Computed values

Formula; Method; Remark; ΔG_rxn at 298 K and 1 bar [kJ/mol]; ΔG_rxn at 500 K and 1 bar [kJ/mol]
gas-phase reaction Pt(CO)3(NMe3) → Pt(CO)2(NMe3) + CO; ωB97M-V//PBE0-D3(BJ); not checked against measurements; 13; -21